DFT results

wurtzite ZnO (P63mc), Ag on Zn's site next to Sn on Zn's site, charge +2, spin 1/2, about C1 symmetry, nucleus: Sn with 5 O at 1.96 to 2.15 Å, part of the defect, 3.24 Å from the atom with the most spin by HSE (remark: the isotropic part lacks core polarization) → principal ¹¹⁹Sn hyperfine coupling constant of smallest magnitude 26.0 MHz, intermediate-magnitude principal value of the ¹¹⁹Sn hyperfine tensor 26.1 MHz, principal ¹¹⁹Sn hyperfine coupling constant of largest magnitude 27.9 MHz
amorphous oxide with a metal composition of In:Ga:Zn = 1:3:2, H atom (of a hydroxyl; nearest O at 0.971 and 2.59 Å; its O has Zn at 2.04 Å (which has 4 O), Ga at 2.13 Å (6 O), In at 2.47 Å (5 O)) at interstitial H (charge -1; as a hydroxyl; nearest metals Zn at 2.4 Å, Ga at 2.4 Å, In at 2.7 Å, Zn at 2.8 Å and Zn at 2.8 Å) by r²SCAN (remark: such values missed their lab check, which had only other elements; a learned potential made the glass; metals trap two of the electrons, and in HSE06 such forms are almost never as stable as charge +1) → ²H NMR quadrupolar coupling parameter C_Q 0.290 MHz, electric-field-gradient (EFG) asymmetry η 0.04
RhSi (Pnma), interstitial I, another low site, I takes a site of Si and pushes that atom out, I next to 6 Rh and 3 Si, host Si displaced off the lattice sites, 0.10 Å from the nearest ideal Si site by r²SCAN → ħω_min of the three I normal modes (frozen host) 19 meV, I LVM energy (middle of 3 modes, fixed host) 23 meV, ħω_max of the three I modes (fixed host) 24 meV
O at a Σ = 13 (510)[001] symmetric tilt GB in body-centred cubic W, one solute atom per 0.77 nm² by r²SCAN (remark: this method missed its lab check) → segregation energy from interstitial solution in bulk tungsten to the energetically most favourable site (negative if bound) -3.44 eV
baddeleyite-type HfO$_2$, lutetium-fluorine pair (LuHf–FO), charge +1, spin 1/2, on the O site with 3 Hf at a mean 2.08 Å, about C1 symmetry, nucleus: F with 2 Hf at 2.11 to 2.27 Å and 1 Lu at 2.22 Å, part of the defect, 2.8 Å from the atom with the most spin by PBEsol on HSE06 geometries (remark: in a test radical the isotropic part was over 25% off the all-electron value) → isotropic ¹⁹F hyperfine coupling constant -0.41 MHz, axial component b of the fluorine-19 hyperfine interaction (A∥ = a$_{iso}$ + 2b) 4.16 MHz
CO$_2$ adsorbed on the Si-terminated Mo$_3$Si(110) surface pre-covered by 17.0 O nm⁻², 1.35 nm² cell by rev-vdW-DF2 (remark: this method missed its lab check on clean surfaces; the surface itself rearranges; the layer rearranges into a lower form than its reference; an adsorbed state may be short-lived; the layer has a lower arrangement that the search missed; the search may have missed a lower arrangement of the layer; may include a further rebuilding of the surface; it binds differently on the clean surface) → coverage-induced change in adsorption energy from the clean surface (positive if weaker) 0.14 eV
H-terminated diamond(001)-(2×1), neutral Ge atom on C's site, 1.01 nm² cell by HSE06-D3(BJ)//r2SCAN+rVV10 (remark: r2SCAN+rVV10 missed its lab check) → E(top layer) − E(layer 9) -4.43 eV, layer-9-to-layer-2 segregation energy, negative values favour segregation -2.79 eV, ΔE(9→3) between dimer rows, negative when favorable -2.30 eV, segregation energy from layer 9 to layer 3 (beneath a dimer row), negative if favorable 0.32 eV, energy of the atom in the fourth layer between the dimer rows relative to the ninth layer -1.36 eV, energy of the atom in the fourth layer under a dimer row relative to the ninth layer 1.01 eV
Hf$_{0.5}$Zr$_{0.5}$O$_2$:(Sc,P) in the polar Pca2₁ phase, on 6.25% and 6.25% of cation sites respectively, stress-free, one quasi-random Hf14Zr14Sc2P2O64 cell, single domain, axis 1 the long one and 3 along the polarization as counted from fluorite by r2SCAN+rVV10 (remark: not checked against measurements; linear only in small strains; functionals disagree widely) → thin-film piezoelectric coefficient d33,f along c, substrate-clamped -1.37 pm/V
WSSe bilayer undergoing AbA BcB → AbA CaC interlayer sliding, layers Se-W-S (lower) and S-W-Se (upper) counted from the bottom, at +4% biaxial strain, sites lettered from the bottom, anions in capitals by LDA (remark: not checked against measurements) → γ$_{DW}$ (shear, Frenkel-Kontorova) 1.004 eV/nm, tensile domain wall energy (Frenkel-Kontorova model) 1.589 eV/nm, Frenkel–Kontorova soliton width for a tensile wall 5.25 nm
amorphous oxide with a metal composition of In:Ga:Zn = 2:3:1, O atom (bonded to 3 In and 1 Ga at 1.87 to 2.41 Å), defect-free, quenched sample 5 by r²SCAN (remark: such values missed their lab check; a learned potential made the glass) → ¹⁷O C_Q 3.91 MHz, electric-field-gradient (EFG) asymmetry η 0.14
LaCl$_3$(10$\bar{1}$0) slab, ligand transfer Cl* + Al(CH3)3 → CH3* + AlCl(CH3)2, which hands CH3 to a top La atom (originally bonded to 8 Cl), 1.96 nm² cell by transition-state theory on HSE06-D3(BJ)//r2SCAN+rVV10 (remark: r2SCAN+rVV10 missed its lab check on barriers; a lower path may exist; the products lie above the transition state) → log10 of the reaction rate per free site (s⁻¹) from the gas at 1 Torr and 150 °C -6.5, log10 of the reaction rate per free site (s⁻¹) from the gas at 1 Torr and 250 °C -5.5, log10 of the reaction rate per free site (s⁻¹) from the gas at 1 Torr and 350 °C -4.7, log10 of the unimolecular rate constant in s⁻¹ at 150 °C, adsorbed state to transition state -4.7, log10 of the unimolecular rate constant in s⁻¹ at 250 °C, adsorbed state to transition state -1.4, log10 of the unimolecular rate constant in s⁻¹ at 350 °C, adsorbed state to transition state 0.8
As vacancy–O complex in the interface region of Al$_2$O$_3$ on the Ga-terminated (001) surface of GaAs, 1.7 Å into the GaAs from interface 1, the upper cation-terminated (001) face of GaAs against Al2O3 by HSE (remark: one site in one model; the defect moves or rebonds away from this site; not checked against measurements) → binding energy with respect to free atomic oxygen for a Fermi level at the GaAs conduction-band edge (positive means favourable) 5.21 eV
tetragonal TaP (I4$_1$md, No. 109), suspended (001)-oriented film, 1.14 nm in thickness,, 8 atomic layers, unlike faces with the top one Ta-terminated, with 9 F atoms/nm² adsorbed in an ordered layer on the top face, 300 K, current along the less conductive in-plane <100> axis by PBEsol + non-self-consistent spin-orbit coupling on rescaled r2SCAN geometries (remark: not checked against measurements) → conductance per unit width in the ballistic limit (Fermi energy shifted by -0.2 eV) 4.71 G₀/nm, conductance per unit width in the ballistic limit (Fermi energy shifted by -0.1 eV) 4.36 G₀/nm, conductance per unit width in the ballistic limit (Fermi energy shifted by +0.1 eV) 2.47 G₀/nm, conductance per unit width in the ballistic limit (Fermi energy shifted by +0.2 eV) 1.88 G₀/nm
Ru(0001) with a (2×2) O adlayer at quarter-monolayer coverage in hcp hollows, band of the antisymmetric N-C stretch of CH3 bonded to N (mixed with the rock of CH3 bonded to N; the higher in wavenumber of 2 such; 2 modes per cell) at the reacting site after the step Hf(NMe2)4 → Hf(NMe2)3* + NMe2*, 1.0 nm² cell by rev-vdW-DF2 (remark: the product may have lower forms) → mean bond length ⟨r⟩ of the stretching bonds 1.455 Å
cubic ordered In$_{0.25}$Al$_{0.75}$P (P$\bar{4}$3m, No. 215), substitutional scandium on the indium site (ScIn), an ordered alloy by DD-RSH-CAM → closest scandium–phosphorus distance, charge state 0 2.51 Å, Sc dopant offset from the lattice site at q = 0 0.01 Å
amorphous InGaZnO4 with 6.9 OH per nm², reaction O-H* + SiHCl3 → O-SiHCl2* + HCl (first ligand exchange), 1.16 nm² cell by HSE06-D3(BJ)//r2SCAN+rVV10 (remark: r2SCAN+rVV10 missed its lab check on barriers; a higher saddle may lie on the way; one patch of a glass that a learned potential made; other bonds change too) → ΔE‡ relative to the adsorbed reactants 0.93 eV, overall energy barrier including desorption (largest rise from any state to a subsequent one) 0.93 eV
the aqueous cleavage of the Si-O bond of Si(OH)3-OSi(OH)2F (a cluster model of SiO2) by water (helped by H3PO4), 3 further explicit waters, etchant at 1 mol/L, associative path by ωB97M-V/SMD//B3LYP-D4 (remark: this method missed its lab check) → ΔE$_{elec}$ of the reactant complex vs. separated reactants -75.2 kJ mol⁻¹, electronic energy of TS1 (Si–O bond formation) relative to the isolated reactants -16.1 kJ mol⁻¹, electronic energy change on forming the intermediate adduct from the isolated reactants -18.8 kJ mol⁻¹, electronic energy change from the separated reactants to the second transition state, in which the Si–O bond is cleaved and 2 H transfers take place 0.7 kJ mol⁻¹, ΔE$_{elec}$ of the product complex vs. separated reactants -58.7 kJ mol⁻¹
Pt_i in amorphous MoN, relaxed from the largest voids, mean over sites by RPBE on r2SCAN geometries (remark: the same calculation in r2SCAN missed its lab check; a learned potential made the glass; other atoms move most in some hops; single hops understate the barrier to diffusion) → single-hop diffusion barrier, easiest hop 1.42 eV
In-Ga-O in the amorphous phase (In:Ga at. ratio 3:1), O atom (neighbours Ga at 1.91 Å (which has 4 O), Ga at 2.03 Å (5 O), In at 2.31 Å (6 O), In at 2.34 Å (5 O); 2.53 Å from the defect) at an O vacancy holding one H (charge +1; as H on metal; the missing O was bonded to 3 In and 1 Ga; nearest metals In at 2.0 Å, In at 2.1 Å, Ga at 2.1 Å, In at 2.7 Å and Ga at 3.7 Å) by LAK ΔSCF on r2SCAN geometries (remark: not checked against measurements; a learned potential made the glass; without the cell's charged background, about 0.2 eV higher per unit of positive charge) → XPS chemical shift ΔE$_b$ of the O 1s level relative to its mean in the defect-free film 0.54 eV
interstitial H in amorphous In-Ge oxide (In:Ge = 5:1), mean over samples by DD-PBE0 + transition-state theory with r2SCAN prefactors (remark: a learned potential made the glass; the activation energy is too high, to judge by measurements on In-Ga-Zn oxides) → lg(D / cm² s⁻¹) at 100 °C for q = +1 -16.8, lg(D / cm² s⁻¹) at 200 °C for q = +1 -13.6, lg(D / cm² s⁻¹) at 300 °C for q = +1 -11.6, lg(D / cm² s⁻¹) at 400 °C for q = +1 -10.1
entrance-channel complex of the gas-phase GaF$_3$ + HBr → GaBrF$_2$ + HF protolysis, singlet by ωB97X-D3(BJ) → r(Ga–F) of the scissile bond 1.75 Å, Mayer bond order of the reaction's scissile Ga–F bond 0.97, r(H–Br) of the scissile bond 1.43 Å, Mayer bond order of the reaction's scissile H–Br bond 0.95, Ga-Br bond distance (bond that forms during the reaction) 2.62 Å, Mayer bond order of the Ga–Br bond formed in the reaction 0.36
a shorted capacitor of polar (Pca21) Hf0.5Zr0.5O2 (111) between Ru(0001) electrodes, 6 cation planes thick, ordered alloy, hcp Ru strained to fit the film, abrupt single-domain model, polarization counted from cubic fluorite, with Zn in place of all the outermost cations and 1 O removed for each outermost cation at its top interface, polarized toward the top interface by r2SCAN+rVV10 (remark: the same calculation in HSE06 missed its lab check) → Φ$_n$ (P pointing away from the interface) 1.85 eV, electron barrier height for polarization directed toward the interface 2.61 eV, hole barrier Φ$_h$ at the interface with negative bound polarization charge 2.73 eV, hole Schottky barrier height with polarization pointing toward the interface 1.97 eV
amorphous In-Ga-Zn oxide (In:Ga:Zn = 5:1:6), O atom (bonded to 1 In and 3 Zn; 3.12 Å from the defect) at an O vacancy holding two H (charge 0; as two H on metals; the missing O was bonded to 4 Zn; nearest metals Zn at 1.9 Å, Zn at 1.9 Å, Zn at 1.9 Å, Zn at 2.2 Å and Ga at 3.5 Å) by r²SCAN (remark: not checked against measurements; a learned potential made the glass; with the core hole its sign may differ) → ΔE$_B$(O 1s, initial state) with respect to the pristine-film O average 0.04 eV, initial-state contribution to the O 1s binding energy shift, referenced to the same atom with no defect present -0.08 eV
amorphous SiO$_2$ with 4.1 × 10¹⁴ OH groups/cm², reaction (O)2Ta(NMe2)3* + H2O → (O)2Ta(NMe2)2(OH)* + HNMe2 (co-reactant's ligand exchange; following O-H* + Ta(NMe2)5 → O-Ta(NMe2)4* + HNMe2 and then O-H* + O-Ta(NMe2)4* → (O)2Ta(NMe2)3* + HNMe2; the grafted Ta is bonded to two O of the surface), 1.45 nm² cell by r2SCAN+rVV10 (remark: not checked against measurements; one patch of a glass that a learned potential made) → ΔE$_{ads}$ of the pre-reaction complex (negative when bound) -0.85 eV, reaction energy with reactants and products at infinite separation -0.36 eV, ΔE (separated reactants → adsorbed products, before desorption) -1.46 eV, energy change on desorption of the product molecule (adsorbed → gas) 1.09 eV
GaSb:Si (F-43m, N_Si = 2.7×10²⁰ cm⁻³, 1.56% of Ga sites), periodic array of neutral dopants, at the undoped r2SCAN+rVV10 lattice, no spin-orbit coupling by TASK on r2SCAN geometries (remark: the same calculation in HSE06 missed its lab check; the sampled k-points may miss some valleys) → increase in the absorption threshold energy on adding the same number of electrons to the undoped host in jellium 0.459 eV, m*$_e$,opt of the undoped host at matched carrier density with jellium compensation 0.159 m0, unscreened Drude plasma energy with the dopants replaced by jellium at the same free-electron density 1.54 eV
the reaction SiHF3* → SiHF2* + F* on Si-terminated Mo5Si3(110) by harmonic transition-state theory on rev-vdW-DF2 (remark: this method missed its lab check on barriers) → log10 of the forward rate constant in s⁻¹ at 200 °C 1.9, log10 of the forward rate constant in s⁻¹ at 300 °C 3.6, log10 of the forward rate constant in s⁻¹ at 400 °C 4.7, lg(k$_{rev}$/s⁻¹) at 300 °C, site-normalised, unit coverages -2.4, log10 of the reaction probability per incident gas molecule at 300 °C -9.8
bare Si(100), with buckled dimers (p(2×2)), band of the symmetric C-H stretch of CH3 bonded to N (5 modes per cell) at the reacting site after the step HfCp(NMe2)3 → Hf(C5H5)(NMe2)2* + NMe2*, 1.2 nm² cell by GGA-PBEsol (remark: the product may have lower forms) → mean bond length ⟨r⟩ of the stretching bonds 1.110 Å
rutile (TiO$_2$), substitutional iron on the titanium site (FeTi) by HSE (remark: this charge state isn't settled) → closest iron–oxygen distance, charge state +4 1.69 Å, Fe dopant offset from the lattice site at q = +4 0.37 Å
hexagonal ZrB$_2$ (P6/mmm, No. 191), lanthanum diffusion by exchange with a vacancy, on Zr's site, paired with a vacancy of Zr by PBEsol on r2SCAN geometries (remark: not checked against measurements; may not be converged with the cell's size) → impurity–vacancy binding energy (positive if attractive) 0.02 eV
ligand-loss step in which adsorbed Cu(CH$_3$C(O)CHC(CH$_2$)O) sheds its CH$_3$C(O)CHC(CH$_2$)O ligand, which stays adsorbed, leaving Cu*, on η2-CuAl(001) terminated by both Al and Cu (axes b < c < a) by optB88-vdW//rev-vdW-DF2 (remark: the same calculation in rev-vdW-DF2 missed its lab check) → E$_a$ from the adsorbed reactant 0.56 eV
cubic C (Fd$\bar{3}$m, No. 227), carbon-germanium pair (C$_{\mathrm{i}}$–Ge$_{\mathrm{C}}$), charge -1, spin 1/2, about Cs symmetry, nucleus: C with 3 C at 1.33 to 1.40 Å, part of the defect and with the most spin by HSE → A(¹³C) principal value (smallest in magnitude) 0.51 MHz, ¹³C hyperfine tensor eigenvalue with the second-largest absolute value 1.28 MHz, ¹³C hyperfine tensor eigenvalue with the largest absolute value 236 MHz, core-polarization contribution to the ¹³C isotropic hyperfine coupling constant -92.3 MHz
amorphous oxide with a metal composition of In:Ga:Zn = 5:1:3, O atom (bonded to 1 Ga and 2 Zn; 2.64 Å from the defect) at an O vacancy (charge +2; the missing O was bonded to 2 In and 2 Zn; nearest metals In at 2.3 Å, In at 2.5 Å, Zn at 2.5 Å, Zn at 2.7 Å and Zn at 2.8 Å) by HSE06 on r2SCAN geometries (remark: such values missed their lab check; a learned potential made the glass; includes a lasting rearrangement of the glass) → ¹⁷O C_Q -2.86 MHz